Calculated properties

formula & symmetry & theory & remark & result & lab value \\
\hline
hexagonal CsMgCl3 & P63/mmc & HSE & - & lowest optical phonon frequency at Γ (imaginary shown as negative) 32.37 1/cm & - \\
CaCu2C2 & Fddd & GGA-PBEsol & without LO-TO splitting & highest phonon wavenumber at q = 0 (without LO–TO splitting) 674 1/cm & - \\
strontium carbonate & R3m & DFT-LDA & doubtful: it includes the strain energy of another functional's geometry & formation energy per atom -2.56 eV atom⁻¹ & SrCO3 (Pnma): formation enthalpy -1218.4 kJ/mol, or -2.5255 eV/atom (298 K) \\
YLaSi2 & Pmc21 & GGA-PBEsol & - & bulk modulus B 84 GPa & - \\